Simulation summary

1. Ge4Se3S (P-1), Na on Ge's site, an ordered alloy, on the 2i site with 1 S + 2 Se neighbours at a mean 2.53 Å: HSE06 distance from the Na atom to its nearest neighbour, S (charge -1) 2.80 Å, displacement of the Na atom from the lattice site (charge -1) 0.33 Å